Calculated properties

rev-vdW-DF2 predicts that trigonal ordered In0.25Ga0.75Te (space group P3m1) has an E_form of -0.30 eV/atom.
DFT-PBE predicts that orthorhombic ordered CsTa0.5Nb0.5O3 (space group Pmm2) has an E_form of -2.54 eV/atom.